DFT results

W(001)/orthorhombic Hf0.5Zr0.5O2/W(001) stack with 6.0 extra O atoms per nm², Hf atom (bonded to 6 O at 2.01 to 2.23 Å; 2.1 Å from the defect's centre; 3.1 Å into the orthorhombic Hf0.5Zr0.5O2 from the electrode's outer plane that the polarization points away from) at an O vacancy (1.4 Å outside the electrode's outer plane that the polarization points away from) in a stack by PBEsol ΔSCF on r2SCAN geometries (remark: atoms' shifts narrowly missed their lab check; one small model of the interface; the stack has a lower, rebuilt form; atoms move off their sites; the defect has rebonded away from its first site; the shift's zero is unsure by a few tenths of an eV; the frozen core made Hf's shifts 21% too large in test molecules) → core-level Hf 4f binding-energy shift (relative to the mean line 3 to 5.5 Å from the metal in the orthorhombic Hf0.5Zr0.5O2 without the defect) -0.27 eV, initial-state part of the Hf 4f shift (relative to the mean line 3 to 5.5 Å from the metal in the orthorhombic Hf0.5Zr0.5O2 without the defect) -0.16 eV, final-state (screening) part of the Hf 4f shift (relative to the mean line 3 to 5.5 Å from the metal in the orthorhombic Hf0.5Zr0.5O2 without the defect) -0.11 eV
amorphous HfO2 on amorphous SiO2, Hf atom (bonded to 5 O at 1.95 to 2.16 Å and 1 H at 2.04 Å; bonded to the added H; 0.6 Å into the amorphous HfO2 from the interface) at an O vacancy with added H (charge -1; 1.5 Å into the amorphous HfO2 from the interface) in a stack by HSE06 ΔSCF (remark: atoms' shifts narrowly missed their lab check; one small model of the interface; the frozen core made Hf's shifts 21% too large in test molecules) → core-level Hf 4f binding-energy shift (relative to the same atom without the defect) -0.21 eV
orthorhombic Hf0.5Zr0.5O2(100) on amorphous SiO2, Hf atom (bonded to 5 O at 1.94 to 2.16 Å; 2.3 Å from the defect's centre; 1.0 Å into the orthorhombic Hf0.5Zr0.5O2 from the interface) at an O vacancy (charge +2; 0.6 Å into the amorphous SiO2 from the interface) in a stack by r2SCAN ΔSCF on HSE06 geometries (remark: atoms' shifts narrowly missed their lab check; one small model of the interface; the alloy is an ordered stand-in; includes a wider rearrangement of the stack; atoms move off their sites; the frozen core made Hf's shifts 21% too large in test molecules) → core-level Hf 4f binding-energy shift (relative to the same atom without the defect) 0.08 eV
monoclinic HfO2 (P21/c), Lu_Hf–S_O pair, charge -1, on the O site with 3 Hf at 2.04 to 2.14 Å, atom: Hf with 6 O at 2.05 to 2.28 Å and 1 S at 2.37 Å, 2.4 Å from the defect by PBEsol ΔSCF on r2SCAN geometries (remark: such values missed their lab check, which had only other elements; the frozen core may make Hf's shifts 10 to 20% too large) → core-level Hf 4f binding-energy shift (relative to the perfect crystal) -0.46 eV
non-crystalline HfO2 layer over a non-crystalline InGaZn4O7 underlayer, Hf atom (bonded to 6 O at 1.98 to 2.15 Å; 2.5 Å from the defect's centre; 1.2 Å into the amorphous HfO2 from the interface) at an O vacancy with added H (charge +3; 1.0 Å into the amorphous HfO2 from the interface) in a stack by r2SCAN ΔSCF on HSE06 geometries (remark: atoms' shifts narrowly missed their lab check; one small model of the interface; includes a wider rearrangement of the stack; atoms move off their sites; the passivant doesn't stay bonded at the defect; the frozen core made Hf's shifts 21% too large in test molecules) → core-level Hf 4f binding-energy shift (relative to the mean line inside the amorphous HfO2 without the defect) 0.19 eV
wurtzite AlN, Ca_Al–Hf_Al pair, charge 0, atom: Hf with 5 N at 1.98 to 2.84 Å, part of the defect by PBEsol ΔSCF on r2SCAN geometries (remark: such values missed their lab check, which had only other elements; the frozen core may make Hf's shifts 10 to 20% too large) → core-level Hf 4f binding-energy shift (relative to Hf on Al's site at charge +1) -0.75 eV
rhombohedral AlLaO3 (R-3c), Hf_Al–Sr_La pair, charge 0, atom: Hf with 6 O at 2.00 to 2.03 Å, part of the defect by HSE06 ΔSCF on r2SCAN geometries (remark: such values missed their lab check, which had only other elements; the frozen core may make Hf's shifts 10 to 20% too large) → core-level Hf 4f binding-energy shift (relative to Hf on Al's site at charge +1) -0.14 eV
1L WS2 covered by amorphous HfO2, Hf atom (bonded to 6 O at 2.00 to 2.43 Å and 1 Cl at 2.44 Å; bonded to the added Cl; 2.6 Å into the amorphous HfO2 from the interface) at an O dangling bond (backed by two Hf) with Cl in place of the O (charge 0; 1.0 Å into the amorphous HfO2 from the interface) in a stack by HSE06 ΔSCF on HSE06+D3(BJ) geometries (remark: atoms' shifts narrowly missed their lab check; one small model of the interface; the frozen core made Hf's shifts 21% too large in test molecules) → core-level Hf 4f binding-energy shift (relative to the mean line inside the amorphous HfO2 without the defect) -0.31 eV